Simulation summary

We ran r²SCAN on fluorine at the oxygen position paired with carbon at the oxygen position in monoclinic hafnium(IV) oxide (charge -1, on the O site with 4 Hf at 2.14 to 2.25 Å and the O site with 3 Hf at 2.04 to 2.14 Å, atom: Hf with 5 O at 2.06 to 2.26 Å, 1 C at 2.11 Å and 1 F at 2.34 Å, 2.1 Å from the defect) and found that its ground-state q_Bader(Hf) is 2.49 e and its change in Hf Bader charge relative to the perfect crystal is -0.16 e.

We ran r²SCAN on F on O's site next to a vacancy of O in HfZrO4 [Pc] (polar orthorhombic phase, Hf and Zr in alternate (001) planes, charge +1, on the O site with 2 Hf at 2.12 to 2.24 Å and 2 Zr at 2.15 to 2.26 Å and the O site with 2 Hf at 2.04 to 2.13 Å and 1 Zr at 2.17 Å, atom: Hf with 5 O at 2.09 to 2.15 Å and 1 F at 2.15 Å, 2.0 Å from the defect) and found that its ground-state q_Bader(Hf) is 2.33 e and its change in Hf Bader charge relative to the perfect crystal is -0.33 e.

We ran r²SCAN on a Hf atom (bonded to 6 O at 1.99 to 2.21 Å; bonded to the added O; 3.1 Å into the monoclinic HfO2(010) from the electrode's outer plane) at interstitial O (1.7 Å into the monoclinic HfO2(010) from the electrode's outer plane) in a stack of monoclinic HfO2(010) sandwiched between TiN(001) electrodes with an excess of 3.7 O atoms/nm² (remark: one small model of the interface; includes a wider rearrangement of the stack) and found that its net atomic charge of Hf from Bader analysis of the ground state is 2.70 e and its electron gain on the core-hole atom in bands within about 1 eV of the Fermi level is 0.35.

We ran r2SCAN on r2SCAN+rVV10 geometries on a Hf atom (in Cl3HHfLaO2; bonded to O and 3 Cl, and to O of the surface) of the adsorbed product of the step La-O-H* + HfCl4 → La-O-HfCl3* + HCl (earlier: LaCp3 binds at O-H and loses Cp as CpH, then H2O replaces the grafted group's Cp with OH, releasing CpH (twice)) on α-cristobalite SiO2(101) with 4.9 single silanols per nm² (coverage 0.61 per nm²) (remark: the product may have lower forms; less sure, as electrons probably drifted into a level that the hole pulls down) and found that its final-state Bader charge of Hf, including the core-hole charge is 2.48 e and its gain in QTAIM electron population of the adsorbate due to the core hole (exaggerates the charge transfer) is 0.14.

When a Hf atom (bonded to 4 I, and to 2 Si of the surface) of intact adsorbed HfI4 on bare Si(100), with buckled dimers (p(2×2)) (coverage 0.85 per nm²) is calculated with r2SCAN on r2SCAN+rVV10 geometries (remark: less sure, as electrons probably drifted into a level that the hole pulls down), the final-state Bader charge of Hf, including the core-hole charge is 1.36 e and the gain in QTAIM electron population of the adsorbate due to the core hole (exaggerates the charge transfer) is 0.80.

We ran r2SCAN+rVV10 on single Hf atom on free-standing monolayer 1H-WS2 with a V_WS3 vacancy complex (one W and three neighbouring S, cut from the upper face) (adsorbed from above) and found that its net atomic charge of Hf from Bader analysis is 1.64 e, its Hirshfeld moment on Hf is 0.28 μ_B, its net spin magnetization is 2 μ_B, its nearest-neighbor Hf–S distance is 2.44 Å and its nearest-neighbor Hf–W distance is 3.09 Å.

When a Hf atom (bonded to 4 I) of gaseous hafnium tetraiodide (HfI4) (free molecule) is calculated with r2SCAN on r2SCAN+rVV10 geometries, the Bader atomic charge q(Hf) in the electronic ground state is 1.93 e and the final-state Bader charge of Hf, including the core-hole charge is 1.67 e.

We ran r2SCAN on r2SCAN+rVV10 geometries on a Hf atom (bonded to 4 I, and to 2 Ru and 2 Al of the surface) of intact adsorbed HfI4 on bare RuAl(110) (coverage 1.00 per nm²) (remark: partly dissociated, with a bond stretched by over 18%) and found that its Bader atomic charge q(Hf) in the electronic ground state is 1.51 e, its final-state Bader charge of Hf, including the core-hole charge is 1.05 e and its gain in QTAIM electron population of the adsorbate due to the core hole (exaggerates the charge transfer) is 1.28.

When a Hf atom (in C12H33HfN4; bonded to 4 N, and to O of the surface) of reacted Hf(NEtMe)4 (turned into C12H33HfN4 (with H from the slab, on O)) on amorphous Al2O3 with 7.2 OH per nm² (coverage 0.45 per nm²) is calculated with r2SCAN on r2SCAN+rVV10 geometries (remark: one small patch, and a learned potential made the glass; the surface is metastable, as it has a lower form; other products may be lower), the Bader atomic charge q(Hf) in the electronic ground state is 2.40 e, the final-state Bader charge of Hf, including the core-hole charge is 2.41 e and the gain in QTAIM electron population of the adsorbate due to the core hole (exaggerates the charge transfer) is 0.13.

We ran r²SCAN on Hf on W's site at the stacking fault on (110) in tungsten silicide [I4/mmm] (R = 1/4[1-11]) and found that its net atomic charge of Hf from Bader analysis, site nearest the fault plane is 1.21 e, its distance between hafnium and its closest atom, for Hf on the site nearest the fault plane is 2.606 Å, its QTAIM charge of Hf at a site remote from the fault is 1.18 e, its Hf nearest-neighbour distance far from the fault plane is 2.613 Å and its relaxation volume Ω_rel in the bulk-like region distant from the fault is 6.4 Å^3.

When a Hf atom (in Cl3Hf; bonded to 3 Cl, and to 2 O of the surface) of the adsorbed product of the step HfCl4 → HfCl3* + Cl* on bare bixbyite In2O3(111) (coverage 0.56 per nm²) is calculated with r2SCAN on r2SCAN+rVV10 geometries (remark: the product may have lower forms), the Bader atomic charge q(Hf) in the electronic ground state is 2.44 e, the final-state Bader charge of Hf, including the core-hole charge is 2.47 e and the gain in QTAIM electron population of the adsorbate due to the core hole (exaggerates the charge transfer) is 0.45.